Calculated properties

Formula & Symmetry & Functional & Result \\
\hline
elpasolite Cs2EuF6K & - & r2SCAN+rVV10 & crystal density 4.49 g cm⁻³; energy above the lowest-energy combination of other phases -3 meV per atom; cohesive energy 4.44 eV per atom \\
As2Cu3 & C2/m & r2SCAN+rVV10 & crystal density 7.18 g cm⁻³; energy above the lowest-energy combination of other phases 20 meV per atom; cohesive energy 3.68 eV per atom; D(E_F) 0.23 per eV per atom \\
Ag2NbO3 & P-3 & r2SCAN & crystal density 6.74 g cm⁻³; energy above the lowest-energy combination of other phases 15 meV per atom; cohesive energy 5.18 eV per atom; D(E_F) 0.04 per eV per atom \\
AlNiO2 & C2/m & r2SCAN & crystal density 5.00 g cm⁻³; energy above the lowest-energy combination of other phases 131 meV per atom; cohesive energy 5.72 eV per atom \\